r2SCAN run on SiSeO in I212121 (remark: doubtful: the cell and its end members may not have kept one structure) finished: formation energy referenced to the I-42d phases of SiO2 and SiSe2 = 146.4 meV per atom
r2SCAN run on Si2Se3O in C2 (remark: doubtful: the cell and its end members may not have kept one structure) finished: formation energy referenced to the I-42d phases of SiO2 and SiSe2 = 110.8 meV per atom